* Ti$_2$NF$_2$Cl (#47), -3% uniaxial strain along [010]: PBEsol DOS within ~0.2 eV of E$_F$ 0.449 states/eV per atom, σ (uniaxial, tension positive) -13.00 GPa
* GaAlBN$_3$ (#156): PBEsol theoretical minimum direct band gap 3.405 eV
* Ca$_3$Au$_8$ (#229): MACE-MPA-0 (machine-learned potential) Voigt–Reuss–Hill shear modulus 10.02 GPa, aggregate Young's modulus Y (VRH) 27.84 GPa, elastic modulus C$_{11}$ 47.86 GPa, elastic modulus C$_{12}$ 38.59 GPa, elastic modulus C$_{44}$ 16.69 GPa, Poisson's ratio (Voigt–Reuss–Hill average) 0.389
* LiInCl$_4$ (#166), at 2 GPa: PBE min. optical phonon freq. at Γ (imag. as negative) -75.62 cm-1
* Hf$_2$Ta$_3$C$_5$ (#12), -3% uniaxial strain along [010], other dimensions held: PBE nearest-neighbor distance averaged over all atoms 2.207 Å, smallest first-neighbour distance of hafnium 2.207 Å, maximum first-shell Hf–neighbour separation r$_{max}$ 2.304 Å
* Ge$_3$SeTe$_2$ (#12): r2SCAN atomic volume 25.1 Å³ per atom
* Mg2ZrO4 (Imma), +1% uniaxial strain along [010]: PBEsol atomic volume 11.8 Å³ per atom
* Ba$_2$TiRuO$_6$ (#123), -1.5% biaxial strain in the (001) plane, other dimensions held: TPSS (remark: doubtful) largest local magnetic moment (spin contribution) 0.655 μB
* cubic perovskite PbMoO$_3$: SevenNet-l3i5 (machine-learned potential) Voigt–Reuss–Hill shear modulus 29.80 GPa, aggregate Young's modulus Y (VRH) 84.08 GPa, elastic modulus C$_{11}$ 203.1 GPa, elastic modulus C$_{12}$ 134.6 GPa, elastic modulus C$_{44}$ 27.14 GPa, Poisson's ratio (Voigt–Reuss–Hill average) 0.411
* RuNiAgAl$_2$ (#107): MACE-MPA-0 (machine-learned potential) (remark: without LO-TO splitting) highest phonon wavenumber at q = 0 (without LO–TO splitting) 290 cm-1
* Cu$_2$BiSbS$_4$ (#11), +2.4% uniaxial strain along [010], other dimensions held: PBE E$_{strain}$ 3.059 meV/atom, σ (uniaxial, tension positive) 2.011 GPa
* SnAl$_2$HfO$_6$ (#123), at 6 GPa: AM05 atomic volume 9.7 Å³ per atom
* LaBiAl$_2$O$_6$ (#225): HSE06@PBE theoretical E$_{gap}$ 3.81 eV
* Si$_2$GeC (#115), +1.6% uniaxial strain along [110]: PBEsol theoretical E$_{gap}$ 0.00 eV
* NiAs-type MoN (#194): r2SCAN DOS within ~0.2 eV of E$_F$ 0.462 states/eV per atom, mean carrier speed at the Fermi energy 7.178 10⁵ m/s
* Sr$_2$CdTeO$_6$ (#12), on the lattice of Sr2MgTeO6: PBE (remark: doubtful) hole eff. mass (directional harmonic avg.) 1.060 m_0
* ordered NiGe$_{0.25}$Si$_{0.75}$ (#6), +2.4% biaxial strain in the (001) plane: PET-OMat-S (machine-learned potential) atomic volume 12.7 Å³ per atom
* TiSiC$_2$ (#156): r2SCAN (remark: doubtful) effective mass of electrons 0.31 m_0
* ZrWSi$_4$ (#22): MACE-MPA-0 (machine-learned potential) (remark: without LO-TO splitting) highest phonon wavenumber at q = 0 (without LO–TO splitting) 375 cm-1
* AgSbSe$_2$ (#156): HSE06 theoretical minimum direct band gap 0.743 eV
* As$_4$P$_3$I$_3$, two-dimensional crystal, +1% biaxial strain in its plane: HSE06@PBE theoretical E$_{gap}$ 0.57 eV
* TaSbSe5 (I4mm): MACE-MPA-0 (machine-learned potential) atomic volume 47.3 Å³ per atom
* ordered YSc$_{2.5}$In$_{0.5}$N$_4$ (#21): PBEsol theoretical E$_{gap}$ 0.40 eV
* CeTe$_3$, two-dimensional crystal, -2% biaxial strain in its plane: LDA nearest-neighbor distance averaged over all atoms 3.070 Å, thickness d from the bottommost to the topmost atom 9.028 Å, smallest first-neighbour distance of tellurium 3.001 Å, maximum first-shell Te–neighbour separation r$_{max}$ 3.254 Å